DFT results

CaC2-type BaO₂ was studied in GW (G0W0@PBE), where its computed smallest direct gap equals 3.896 eV.